First-principles data

monoclinic La2Si2O7(011) on a columbite CaNb2O6(110) substrate / r²SCAN+rVV10 with HSE06 band edges / hole barrier from La2Si2O7 into CaNb2O6 1.38 eV / electron barrier from CaNb2O6 into La2Si2O7 3.05 eV